tetragonal MgCdSnGeP4 (I-4), bands: hse06, direction: fastest, kelvin: 300, field: 100, length: 50 by ensemble Monte Carlo (on r2SCAN's valleys corrected by HSE06) → electron ⟨v⟩ over the first 50 nm travelled at F = 100 kV/cm 1.40 10⁷ cm/s, electron mobility parallel to the electric field (Monte Carlo) 2100 cm² V⁻¹ s⁻¹
Cd2InAlSb2Te2 (C2), bands: hse06, direction: fastest, kelvin: 300, field: 100, length: 50 by ensemble Monte Carlo (on r2SCAN's valleys corrected by HSE06) → electron ⟨v⟩ over the first 50 nm travelled at F = 100 kV/cm 4.27 10⁷ cm/s, electron mobility parallel to the electric field (Monte Carlo) 2800 cm² V⁻¹ s⁻¹